When NiCu₃AgCa (space group Cm) is calculated with PBEsol, the transverse speed of sound in a polycrystal is 2.590 km/s and the elastic Debye temperature is 355.2 K.
We ran vdW-DF2 on CrSrF₆ (space group R3̄m) (remark: doubtful: it includes the strain energy of another functional's geometry) and found that its energy of formation is -3.38 eV per atom.
When a neutral Pt vacancy defect (VPt) (next to 4 Fe, 4 Ni and 4 Pt) in Ni₂Pt₃CoFe₂ (space group Pmmm) (32 atoms/cell) is calculated with r2SCAN, the density of states within about 0.4 eV of the Fermi level is 0.506 states/eV per atom, the spin polarisation near the Fermi level is -44.30 %, the net spin moment of the cell is 43.74 μB and the largest spin moment on one atom is 3.376 μB.
We ran PBEsol on O1-NiO2 (space group P-3m1) and found that its computed widest gap near the Fermi level is 0.796 eV and its computed gap between filled and empty levels is 0.796 eV.
When a neutral Se-on-Sb antisite (SeSb) (3-fold site) in KSb₂Se₄ (space group P1̄) (28-atom cell, chemical potentials of the pure elements) is calculated with HSE06 (remark: doubtful: it includes the strain energy of another functional's geometry), the defect formation energy is 1.97 eV.
When an atomically thin sheet of MoWTe₂SSe is calculated with rev-vdW-DF2, the computed band gap is 1.33 eV.
We ran LDA on a substitutional Sb impurity at the S site (SbS) (site 1 of 6) in MoWNbS₆ (space group P3m1) (1 of 24 replaced) and found that its density of states within about 0.4 eV of the Fermi level is 0.240 states/eV per atom.
We ran HSE06+D3 on an atomically thin sheet of ordered HfSe₁.₅Te₀.₅ (space group Pm) (1-layer-thick film) and found that its computed band gap is 0.61 eV.
When an atomically thin sheet of ordered InTe₀.₇₅S₀.₂₅ is calculated with PBEsol (remark: doubtful), the ionization potential is 5.49 eV.
We ran PBEsol on InPt₂La₂ (space group P4/mbm) and found that its volume is 23.9 Å³ per atom.
We ran r2SCAN on a substitutional Pb impurity at the Ta site (PbTa) in hexagonal tantalum heminitride (space group P3̄1m) (1 of 18 replaced) and found that its substitution energy is 4.92 eV.
We ran r2SCAN+D3(BJ)-ATM on a substitutional Zn impurity at the Li site (ZnLi) (site 2 of 3) in TaLi₇O₆ (space group R3) (1 of 14 replaced) and found that its net spin moment of the cell is 1 μB and its largest spin moment on one atom is 0.110 μB.
We ran PBEsol on a substitutional Ga impurity at the Si site (GaSi) in CsCl-type cobalt monosilicide (1 of 16 replaced) and found that its density of states within about 0.4 eV of the Fermi level is 0.661 states/eV per atom, its spin polarisation near the Fermi level is -35.25 %, its net spin moment of the cell is 8.189 μB and its largest spin moment on one atom is 0.565 μB.
When the (10-11) surface of Pt6Zn8Al (space group R-3) (11.7 Å film) is calculated with r2SCAN+rVV10, the surface energy is 1.62 J/m².
When C substituting for N (site 1 of 2) in In3N2As (space group P3m1) (1 in 8) is calculated with vdW-DF-cx, the density of states within about 0.4 eV of the Fermi level is 0.121 states/eV per atom.
When a neutral Ag vacancy defect (VAg) (site 1 of 2) in Ag₂CaTeSe₄ (space group Imma) (32-atom cell, chemical potentials of the pure elements) is calculated with PBEsol, the defect formation energy is 0.57 eV.